## the gas-phase ligand exchange HfCl4 + Ga(CH3)3 → Hf(CH3)Cl3 + Ga(CH3)2Cl
ωB97X-D3(BJ) results
length of the newly formed Hf–C bond in the first product: 2.17 angstrom
first-product Mayer bond order for the newly created Hf–C bond: 1.10
Hirshfeld charge of Hf in the first product: 0.68 e
length of the newly formed Ga–Cl bond in the second product: 2.17 angstrom
MBO of the newly formed Ga–Cl bond in product 2: 1.04
charge on the gallium centre in the second product by Hirshfeld partitioning: 0.53 e